{"compound": "amorphous-phase InGaZnO4", "system": "Zn atom (bonded to 5 O; to 4 O without the defect; 2.40 Å from the defect) at interstitial H (charge -1; as a hydroxyl; nearest metals Zn at 2.4 Å, Zn at 2.5 Å, In at 2.6 Å, Zn at 3.0 Å and Ga at 3.4 Å)", "method": "r²SCAN", "remark": "not checked against measurements; a learned potential made the glass; metals trap two of the electrons, and in HSE06 such forms are almost never as stable as charge +1; without the cell's charged background, about 0.2 eV higher per unit of positive charge; with the core hole its sign may differ", "initial-state Zn 1s core-level binding energy shift relative to the Zn average in the defect-free film [eV]": -0.23, "defect-induced initial-state shift in the Zn 1s binding energy of the same atom [eV]": -0.62}